Calculated properties

| formula | case | functional | remark | result |
|---|---|---|---|---|
| amorphous SiO2 surface with an OH density of 4.1 nm⁻² | reaction O-H* + Mo(NtBu)2(NMe2)2 → O-Mo(NtBu)2(NMe2)* + HNMe2 (Mo(NtBu)2(NMe2)2 = bis(tert-butylimido)bis(dimethylamido)molybdenum) at a full inhibitor layer of trimethoxy(propyl)silane (bound by Si(nPr)(OMe)3 + H* → SiC5H13O2* + CH4O; 2.8 per nm²), surface cell area 1.45 nm², p = 10 Pa | transition-state theory on optB88-vdW//r²SCAN+rVV10 | not checked against measurements; from a constrained structure, not a true saddle; one patch of a glass that a learned potential made; the final products' energy is unknown; the slab has a lower form; with estimated vibrations | log₁₀ of the net reaction rate per surface site (s⁻¹) at 150 °C, side reactions ignored -58.3; log₁₀ of the net reaction rate per surface site (s⁻¹) at 250 °C, side reactions ignored -48.7; log₁₀ of the net reaction rate per surface site (s⁻¹) at 350 °C, side reactions ignored -42.2 |
| 5-layer stack of MoS2 in AbA CaC BcB CaC AbA stacking | stacking listed bottom to top, anions in uppercase | rev-vdW-DF2 with spin-orbit coupling | not checked against measurements | VB edge position at Γ relative to E_vac on the upper side -5.596 eV; fraction of the VBM probability density in layer 1 from the bottom 8 %; fraction of the VBM probability density in layer 2 from the bottom 27 %; fraction of the VBM probability density in layer 3 from the bottom 30 %; fraction of the VBM probability density in layer 4 from the bottom 27 %; fraction of the VBM probability density in layer 5 from the bottom 8 % |
| glassy Ga2O3 | Ga atom (with a share of the trapped electrons; neighbours O at 1.95, 1.95, 2.04 and 2.05 Å; nearest metal Ga at 2.42 Å; 2.61 Å from the defect) at interstitial H (charge -1; as a hydroxyl; nearest metals Ga at 2.6 Å, Ga at 2.6 Å, Ga at 2.8 Å, Ga at 2.9 Å and Ga at 3.1 Å) | r²SCAN | such values missed their lab check; a learned potential made the glass; metals trap two of the electrons, and in HSE06 such forms are almost never as stable as charge +1; includes a lasting rearrangement of the glass; the sign means little, as η is near 1 | ⁷¹Ga quadrupole coupling C_Q (eQV_zz/h) 20.9 MHz; EFG asymmetry parameter η 0.99 |
| reaction CHCHCHCHC* + O* → CHCCHCHC* + OH* on the W(110) surface | - | rev-vdW-DF2 | this method missed its lab check | activation barrier with respect to the separately adsorbed reactants 1.51 eV |
| zircon-type HfSiO4 | (F(O) + B(Si)) complex, charge 0, Cs symmetry, local vibrational mode: the highest of 3 | r²SCAN | its lab check passed, but had no case like this | harmonic frequency 1215 1/cm; harmonic wavenumber ν̃ after ¹¹B → ¹⁰B isotope substitution of the defect boron atom 1256 1/cm; harmonic vibrational frequency with ¹⁸O substituted for ¹⁶O at an O site 1.39 Å from the defect B atom 1208 1/cm |
| gaseous ZrF4 in the saturated vapor over solid ZrF4 | framework structure, space group P42/m, 8 formula units per primitive cell | PBE0-D4//rev-vdW-DF2 | the same calculation in rev-vdW-DF2 missed its lab check on differences between like compounds; melting and decomposition are ignored | equilibrium mole fraction at the temperature corresponding to a vapor pressure of 1 mmHg 1 |
| reaction Ru(tmm)(CO)3* → Ru(CH2C(CH)CH2)(CO)3* + H* on Al-terminated RuAl(100) precovered with 1.9 tmm per nm² | 1.61 nm² cell, tmm: trimethylenemethane | RPBE//rev-vdW-DF2 | - | change in transition-state energy from the clean surface, with both energies relative to the gas 0.26 eV |
| bare TiN(100) compared with a-Si3N4 terminated by 4.3 NH2 and 4.3 NH groups per nm² | initial uptake of (1-ethyl-1,4-cyclohexadiene)(ethylbenzene)ruthenium after the inhibitor acetylacetone (enol) (100 Pa; a full layer wherever it stays), precursor partial pressure 10 Pa | transition-state theory on rev-vdW-DF2//r²SCAN+rVV10 (no better than guessing on published processes) | this method missed its lab check on sticking probabilities; first steps on ideal surfaces, not a film's selectivity; one patch of a glass that a learned potential made; the limits are for a further step that takes 1 s or no time; the slab has a lower form; this approach missed its lab check on selectivity; uptake on Si3N4 is rough; uptake on TiN(100) may be too low | lower limit of log10 of the uptake rate on TiN(100) over that on Si3N4 at 150 °C -47.0; lower limit of log10 of the uptake rate on TiN(100) over that on Si3N4 at 250 °C -37.8; lower limit of log10 of the uptake rate on TiN(100) over that on Si3N4 at 350 °C -31.5; log10(r_TiN(100)/r_Si3N4) upper bound (150 °C) -40.9; log10(r_TiN(100)/r_Si3N4) upper bound (250 °C) -33.6; log10(r_TiN(100)/r_Si3N4) upper bound (350 °C) -28.5 |